{"formula": "monoclinic VTeSe4", "sg": "#12", "case": "2D sheet, 4-layer slab", "xc": "r2SCAN+D3(BJ)", "WF [eV]": 5.68}
{"formula": "triclinic NbMo3Se6Te2", "sg": "#1", "case": "substitutional Cl on the Se site (site 1 of 6), site fraction 1/12", "xc": "rVV10", "remark": "doubtful: it relaxed to a cell whose proportions differ from the given one's by over 8%", "substitutional energy [eV]": 0.24}
{"formula": "(110)-oriented cubic HfMnIrRh surface", "sg": "#216", "case": "6.6 Å thick", "xc": "HISS", "WF [eV]": 4.32}
{"formula": "Ac2PH2Br", "sg": "P-3m1", "case": "neutral O interstitial, 24-atom cell, from the pure elements", "xc": "MS1", "remark": "doubtful: it includes the strain energy of another functional's geometry", "ΔE_f [eV]": -3.51}
{"formula": "tetragonal Ca2Pt3ZnSi4", "sg": "#115", "case": "neutral Si interstitial, 40-atom host supercell", "xc": "r²SCAN", "DOS near E_F (about ±0.4 eV) [states/eV per atom]": 0.343}
{"formula": "orthorhombic RbKPtTe2", "sg": "#44", "case": "neutral Pt vacancy, vs. pure elements, 40 atoms/cell", "xc": "LDA", "remark": "doubtful: it includes the strain energy of another functional's geometry", "ΔE_f [eV]": 2.07}
{"formula": "rhombohedral Ca2AuO2Br", "sg": "#166", "xc": "WC", "remark": "doubtful", "hole conductivity effective mass (directional harmonic mean) [m_e]": 7.227}
{"formula": "(001)-oriented orthorhombic Ti5Ir6Zn surface", "sg": "#71", "case": "6.2 Å thick", "xc": "HSE12s", "remark": "doubtful: it includes the strain energy of another functional's geometry", "surface energy [J/m²]": 2.85}